Computed values

Task: estimate the r²SCAN+SOC result for ZrHfCN (#119).
Answer: mean atomic volume 12.3 Å^3/atom

Task: estimate the PET-OMAD-S (machine-learned potential) result for BaCaMg (I4mm).
Answer: elastic tensor component C44 13.86 GPa, νH 0.246, longitudinal wave velocity of the polycrystalline aggregate 3.201 km/s, transverse sound velocity vt of the polycrystalline aggregate 1.858 km/s and Debye temperature from elastic constants 180.3 K

Q: What does DFT-PBEsol give for Ca3PN3 (P4/mmm) (on the lattice of Ca3BN3) (remark: without LO-TO splitting)?
A: The highest Γ-point phonon frequency is 1073 cm^-1.

Task: estimate the DFT-PBEsol result for Sr2CN2BrI (Cm).
Answer: mean atomic volume 24.6 Å^3/atom